B3LYP-D4/C-PCM predicts that the third intermediate in the aqueous cleavage of the Si-O bond of Si-OH at a corner of the cage Si4O6, whose other corners bear H (a cluster model of SiO2) by water (3 further explicit waters, in pure water, associative path; at this point: adduct) has a Si-O distance (bond to the leaving group) of 1.869 Å.

HSE06-D3(BJ)//r2SCAN+rVV10 predicts that the etch step (*CH2)2(*O)SiF + HF(g) + NH3(g) → (*CH2)(*O)SiF2 + *CH3 + NH3(g) (HF breaking the Si-C back bond, with NH3 as the proton's relay; CH2 in place of two of the site's O neighbours) on hydroxylated (101) surface of α-cristobalite SiO2 with 4.9 single silanol groups nm⁻² (1.63 nm² supercell) (remark: not checked against measurements) has a reaction energy (from the separated reactants to the separated products) of -0.84 eV, a reaction energy (from the separated reactants to the adsorbed products, before desorption) of -1.03 eV and a desorption energy of the gaseous product of 0.19 eV.

G0W0@ωB97X-D3(BJ)//ωB97X-D3(BJ) predicts that gaseous WS2 (name: tungsten disulfide) (remark: not checked against measurements; a ground state's spin is unsure) has a binding energy of occupied level 7 (counted from the highest, with levels of like energy grouped) of 11.0 eV, a binding energy of occupied level 8 (counted from the highest, with levels of like energy grouped) of 11.0 eV, a binding energy of occupied level 9 (counted from the highest, with levels of like energy grouped) of 11.6 eV, a binding energy of occupied level 10 (counted from the highest, with levels of like energy grouped) of 12.0 eV, a binding energy of occupied level 11 (counted from the highest, with levels of like energy grouped) of 20.5 eV and a binding energy of occupied level 12 (counted from the highest, with levels of like energy grouped) of 20.8 eV.

r²SCAN gives an O atom (bonded to 1 In and 2 Ga; 3.36 Å from the defect) at an O vacancy (charge +2; the missing O was bonded to 2 Ga and 1 Zn; nearest metals Ga at 1.9 Å, Zn at 2.1 Å, Ga at 2.6 Å, Ga at 3.4 Å and Ga at 3.4 Å) in amorphous multicomponent oxide with In, Ga and Zn cations in a mole ratio of 1:4:1 (remark: not checked against measurements; a learned potential made the glass; includes a lasting rearrangement of the glass; without the cell's charged background, about 0.2 eV higher per unit of positive charge; with the core hole its sign may differ) an initial-state O 1s binding-energy shift (relative to its element's mean in the defect-free film) of -0.10 eV and an initial-state O 1s binding-energy shift (relative to the same atom without the defect) of -0.22 eV.

HSE06 gives lanthanum substituting for hafnium next to carbon substituting for oxygen in monoclinic HfO2 (charge +2, spin 1/2, on the O site with 3 Hf at a mean 2.08 Å, about C1 symmetry, nucleus: O with 1 C at 1.42 Å and 3 Hf at 2.21 to 2.34 Å, 1.42 Å from the atom with the most spin) a net p spin on the atom (in its PAW sphere) of 0.051 electrons.

DD-r2SCAN gives a silicon vacancy defect next to chlorine substituting for carbon in 4H-SiC (on a hexagonal Si lattice site and a quasi-cubic C lattice site, total spin moment 1 μB in the +2 charge state and 2 μB in the +1 charge state) (remark: the spin is unsure; may be a broken-symmetry spin state; such values missed their lab check) an emission width at 0 K (electron capture at charge +2) of 0.31 eV and an emission width at 0 K (hole capture at charge +1) of 0.38 eV.

harmonic transition-state theory on rev-vdW-DF2 gives the reaction Al(EtCp)Cl2* → Al(EtCp)Cl* + Cl* on Al/Ir-terminated IrAl(110) (remark: this method missed its lab check on barriers; an adsorbate's ring lies on the surface, and has nearly left its metal) a log10 of the forward rate constant in s⁻¹ (200 °C) of 8.5, a log10 of the forward rate constant in s⁻¹ (300 °C) of 9.3, a log10 of the forward rate constant in s⁻¹ (400 °C) of 9.8 and a log10 of the backward rate constant in s⁻¹ (300 °C, per site at unit coverages) of 8.8.

r²SCAN predicts that an extra Cl atom in amorphous Al60Ti40 (in one cell, at the most stable site, with nearby atoms Ti 2.42, Ti 2.45, Ti 2.45, Ti 2.50 Å away) (remark: a most stable site has a host atom moved to another place, and a lower one may have been missed; a learned potential made the glass) has a vibrational frequency of Cl in the fixed host (lowest of three modes) of 173 cm⁻¹, a vibrational frequency of Cl in the fixed host (middle of three modes) of 227 cm⁻¹ and a vibrational frequency of Cl in the fixed host (highest of three modes) of 288 cm⁻¹.

PBEsol ΔSCF on r2SCAN+rVV10 geometries predicts that a Xe atom (no bond to the surface) of reacted XeF2 (split into Xe (with no bond to the surface) and 2 × F (on Ge)) on Ge(100)-(2×1) with two H atoms per dimer, one at each end (surface concentration Γ = 0.78 nm⁻²) (remark: not checked against measurements; other products may be lower) has a core-level Xe 3d5/2 binding-energy shift (relative to Xe bonded to 2 F in gaseous XeF2) of -4.48 eV.

PBEsol ΔSCF on r2SCAN+rVV10 geometries predicts that a surface Al atom (bonded to 3 O and H; 0.4 Å above the adsorbate-free surface's top heavy atom) beside intact adsorbed SiH3Cl on pristine α-Al2O3(0001) (surface concentration Γ = 0.73 nm⁻²) (remark: its lab check passed, but had no case like this; partly dissociated, with a bond stretched by over 18%; its calibration, in a metal, may not carry over; at best metastable, as a reacted form is lower; a bond of the surface opens) has a core-level Al 2p3/2 binding energy (from the vacuum level of the adsorbate-free surface, calibrated to one measured line) of 78.91 eV.

HSE06 gives an added N atom (bonded to 2 H at 1.01 Å and 1 C at 1.30 Å; 0.5 Å into the amorphous SiO2 from the interface at the Si face (0001) of 4H-SiC) at a regular C-C bond with added NH (charge +1; spin moment 1 μB; 0.1 Å into the 4H-SiC from the interface at the Si face (0001) of 4H-SiC) in a stack of SiO2 on 4H-SiC(0001) and (000-1) (model 4) (remark: one small model of the interface; a bond of the stack has broken; the named bond stays whole, and another breaks) an intrinsic-atomic-orbital (IAO) charge of N (ground state) of -0.40 e.

r2SCAN+rVV10 gives atomic N adsorbed on amorphous Si3N4 with 4.3 F and 4.3 NH per nm² (at an adsorbate coverage of 0.86 per square nanometre) (remark: one small patch, and a learned potential made the glass; the surface is metastable, as it has a lower form; a bond of the surface opens) a deformation energy of the surface of 5.69 eV, an interaction energy of the deformed adsorbate and surface of -8.55 eV, a nonlocal dispersion term of the adsorption energy of -0.12 eV, a zero-point energy change on adsorption of 0.15 eV and a highest harmonic wavenumber of the adsorbate of 1451 cm-1.

LAK on r2SCAN geometries gives an In atom (bonded to 6 O; 3.72 Å from the defect) at an O vacancy holding one H (charge +1; as H on metal; the missing O was bonded to 3 In and 1 Ga; nearest metals Ga at 2.0 Å, In at 2.1 Å, In at 2.2 Å, In at 2.4 Å and In at 3.6 Å) in amorphous In-Ga oxide (In:Ga = 3:1) (remark: such values missed their lab check, which had only other elements; a learned potential made the glass) a quadrupole coupling C_Q of ¹¹⁵In of 245 MHz.

RPBE on r2SCAN geometries gives tungsten substituting for tantalum in hexagonal Ta5N6 [#193] (energetically preferred site among the inequivalent ones) (remark: not checked against measurements) a solution energy (against bulk W and bulk Ta) of 1.99 eV.

r²SCAN gives N_i in a-HfO2/a-SiO2 between TiN(001) electrodes (+1.7 O/nm²) (in the electrode's outer plane at interface 2 (with the amorphous SiO2), 8.6×10¹³ per cm²) (remark: one site in one model; not checked against measurements) a formation energy at the electrode's Fermi level (against N2 molecules) of 1.36 eV.

LAK on r2SCAN geometries gives an O atom (bonded to 2 In and 1 Ga at 1.85 to 2.22 Å) in amorphous In-Ga oxide (In:Ga = 1:1) (defect-free, quenched sample 8) (remark: such values missed their lab check; a learned potential made the glass) a quadrupole coupling C_Q of ¹⁷O of 4.14 MHz.

HSE06 on r2SCAN geometries gives an extra Ta atom in amorphous Al2O3 (charge 0, mean over cells' lowest sites) (remark: not checked against measurements; a learned potential made the glass) a solution energy (against a free Ta atom) of -3.14 eV.

r²SCAN gives the 10 non-hydroxyl O atoms (those within 4 Å of the defect) at interstitial H (charge +1; as a hydroxyl; nearest metals In at 2.5 Å, In at 2.5 Å, In at 2.6 Å, In at 3.1 Å and Ga at 3.3 Å) in amorphous multicomponent oxide with In, Ga and Zn cations in a mole ratio of 3:2:1 (remark: not checked against measurements; a learned potential made the glass; without the cell's charged background, about 0.2 eV higher per unit of positive charge) a mean initial-state O 1s binding-energy shift (relative to the same atoms without the defect) of 0.11 eV.

HSE06 on r2SCAN geometries predicts that an In atom (with a share of the trapped electrons; neighbours O at 2.11, 2.25, 2.31 and 2.43 Å; nearest metal In at 2.78 Å; 1.88 Å from the defect) at an O vacancy (charge 0; the missing O was bonded to 3 In; nearest metals In at 1.9 Å, In at 2.0 Å, In at 2.5 Å, Zn at 3.0 Å and Zn at 3.1 Å) in amorphous oxide of In and Zn in the atomic ratio 2:1 (remark: such values missed their lab check, which had only other elements; a learned potential made the glass) has a quadrupole coupling C_Q of ¹¹⁵In of -289 MHz and a field-gradient asymmetry η of 0.62.

rev-vdW-DF2 predicts that *CH2CHCCH → *CHCHCCH + *H over Ir(100) has a C-H distance in the transition state (breaking bond) of 1.54 Å, a magnitude of the transition state's imaginary frequency (rigid slab) of 787 cm-1, a net Bader charge on the adsorbate in the transition state of -0.51 e and a zero-point correction to the forward barrier of -0.14 eV.

LAK on r2SCAN geometries predicts that an O atom (bonded to 2 Ga and 1 Zn; 3.75 Å from the defect) at interstitial H (charge +1; as a hydroxyl; nearest metals Ga at 2.4 Å, Zn at 2.5 Å, Ga at 2.6 Å, Ga at 3.0 Å and Ga at 3.1 Å) in amorphous oxide of Ga and Zn in the atomic ratio 2:1 (remark: such values missed their lab check; a learned potential made the glass) has a quadrupole coupling C_Q of ¹⁷O of 4.94 MHz.

r2SCAN+rVV10 predicts that polar orthorhombic (Pca21) HfO2 with N on 3.12% of the anion sites and compensating vacancies on 1.56% of the O sites ((001) film at 0% biaxial strain, Hf32O61N2 cell, uniform polarization reversal with the polar and spacer layers swapping roles) has a volume per cation site (at the transition state) of 33.25 Å³ and a calculated band gap (at the transition state) of 4.04 eV.

r2SCAN+rVV10 predicts that a shorted capacitor of tetragonal (P4mm) PbZr0.5Ti0.5O3 (001) between Cr(001) electrodes (16 cation planes thick, ending in (Zr,Ti)O2 below and PbO above, ordered alloy, bcc Cr strained to fit the film, abrupt single-domain model, polarized toward the top interface, planes counted from the interface that the polarization points away from) (remark: not checked against measurements) has a mean cation Bader charge in cation plane 1 of 2.33 e, a mean cation Bader charge in cation plane 2 of 1.40 e, a mean cation Bader charge in cation plane 3 of 2.45 e, a mean cation Bader charge in cation plane 4 of 1.40 e, a mean cation Bader charge in cation plane 5 of 2.46 e and a mean cation Bader charge in cation plane 6 of 1.40 e.

r2SCAN on r2SCAN+rVV10 geometries gives a surface N atom (bonded to 2 Al, and to Mo of the adsorbate; 0.2 Å above the adsorbate-free surface's top heavy atom) beside reacted MoF6 (split into F4Mo (on Al and N) and 2 × F (on Al)) on clean AlN(10-10) (surface concentration Γ = 1.08 nm⁻²) (remark: other products may be lower) a Bader charge of N (ground state) of -1.34 e.

r²SCAN predicts that wurtzite Zn0.67Mg0.33O with Na on 8.33% of the cation sites and compensating vacancies on 4.17% of the O sites (stress-free, one quasi-random Zn28Mg16Na4O46 cell, uniform polarization reversal through the layered hexagonal structure) (remark: not checked against measurements) has a switching barrier of 53.5 meV per formula unit, an energy of the reversed state relative to the start, with the dopants left in place of 12.0 meV per formula unit and a spontaneous polarization (half the charge switched along c) of 72.7 μC/cm².

PBEsol predicts that the (41-53) twin grain boundary in WC-structure TaN (remark: not checked against measurements; a lower structure may exist; the cut leaves faces that lie above the crystal's plain ones) has a work of separation of 4.20 J/m².

RPBE//rev-vdW-DF2 predicts that HCO on CH2CHCH2-precovered Ru(0001) (2.9 CH2CHCH2/nm²) (supercell area of 1.02 nm²) (remark: the same calculation in rev-vdW-DF2 missed its lab check on clean surfaces; an adsorbed state may be short-lived) has a formation energy (against CH4(g), H2O(g) and H2(g)) of 2.05 eV.

transition-state theory with Eckart tunneling on PBE0-D3(BJ)//ωB97X-D3(BJ) gives the gas-phase protolysis BClI2 + HI → BI3 + HCl (remark: the same calculation in ωB97M-V missed its lab check on rates) a log10 of the rate constant in cm³ molecule⁻¹ s⁻¹ (100 °C, high-pressure limit) of -25.1, a log10 of the rate constant in cm³ molecule⁻¹ s⁻¹ (200 °C, high-pressure limit) of -22.7, a log10 of the rate constant in cm³ molecule⁻¹ s⁻¹ (300 °C, high-pressure limit) of -21.0 and a log10 of the rate constant in cm³ molecule⁻¹ s⁻¹ (400 °C, high-pressure limit) of -19.9.

r2SCAN+rVV10 on rev-vdW-DF2 geometries gives an ordered monolayer of the alkyne C10H18 (R-C≡CH → RCC* + ½ H2, R = octyl) on Ta(110) (clean surface) (remark: this kind of calculation missed its lab check) a packing density with the lowest energy per molecule (out of 3.72, 4.35 and 5.21) of 3.72 molecules/nm².

r²SCAN gives interstitial O at the (011) twin boundary in NiSi with the MnP structure (0.66 nm² per solute atom) (remark: not checked against measurements) a Rice-Wang change in the work of separation per solute atom (negative if embrittling) (solute at its most stable site on either fracture surface) of -2.40 eV, a change in the work of separation per area (solute at its most stable site on either fracture surface) of -0.58 J/m² and a free-surface segregation energy from its most stable form, which pushes one Ni off its site into an interstice, in bulk NiSi (negative if bound) (solute at its most stable site on either fracture surface) of -2.88 eV.

DD-r2SCAN predicts that Ge on Ga's site next to Mg on Ga's site in β-Ga2O3 [C2/m] (in its lowest form at each charge) (remark: not checked against measurements) has a relaxation volume (charge +1, Fermi level at the valence band top) of 3.4 Å³ and a relaxation volume (charge +1, Fermi level at the conduction band bottom) of 10.6 Å³.

HSE06-D3(BJ) on r2SCAN+rVV10 geometries predicts that a bilayer of GaSe-type GaInS2 (S-In-Ga-S from the bottom) on PtSe2 midway between AbC AbbA and AbC BccB stacking (site order bottom to top, uppercase = anion, coherently strained layers) (remark: not checked against measurements) has an electrostatic potential step (vacuum above minus below) of 473.5 mV.